DFT results

Formula & System & Theory & Remark & Result \\
\hline
surface-hydroxylated anatase TiO$_2$(001) (4.7 OH_t/nm²) & O atom (in HI2OTi; bonded to H and Ti, and to Ti of the surface; donating an H bond to O) of the adsorbed product of the step O-TiI3* + H2O → O-TiI2(OH)* + HI (earlier: TiI4 binds at O-H and loses I as HI), coverage 0.78 per nm² & HSE06 ΔSCF on r2SCAN+rVV10 geometries & not checked against measurements; the real surface's full reconstruction is left out; the product may have lower forms & O 1s XPS peak shift in binding energy, referenced to O with 2 bonded H neighbours in H$_2$O vapour -3.36 eV \\
a-Ga-Zn-O (cation ratio Ga:Zn = 5:1) & O atom (neighbours Ga at 1.80 Å (which has 4 O), Ga at 1.92 Å (6 O), Zn at 1.95 Å (4 O)), defect-free, quenched sample 7 & HSE06 ΔSCF on r2SCAN geometries & not checked against measurements; a learned potential made the glass & ΔE$_B$(O 1s) with respect to the pristine-film O average -0.36 eV \\
amorphous In-Ga-Zn-O (In:Ga:Zn = 5:1:6) & O atom (neighbours Zn at 1.90 Å (which has 3 O), Zn at 1.95 Å (4 O), Zn at 1.98 Å (4 O), Zn at 2.09 Å (4 O); 2.61 Å from the defect) at an O vacancy (charge +2; the missing O was bonded to 2 In and 2 Zn; nearest metals Zn at 2.1 Å, In at 2.2 Å, In at 2.6 Å, Zn at 2.8 Å and Zn at 3.1 Å) & r2SCAN ΔSCF & not checked against measurements; a learned potential made the glass; without the cell's charged background, about 0.2 eV higher per unit of positive charge & ΔE$_B$(O 1s) with respect to the pristine-film O average 0.82 eV \\
Al2O3 on Si(001) & O atom (bonded to 2 Al at 1.69 to 1.71 Å with an angle of 121°; 3.2 Å from the defect's centre; 2.4 Å into the amorphous Al2O3 from the interface) at a Si dangling bond (backed by two Si and one O) (charge 0; spin moment 1 μB; 0.6 Å into the Si from the interface) in a stack & HSE06 ΔSCF & atoms' shifts narrowly missed their lab check; one small model of the interface; the mean of any spin-split line & O 1s core-electron binding energy shift (ΔCEBE), zeroed at the interior average of the amorphous Al$_2$O$_3$ film without the defect -1.25 eV \\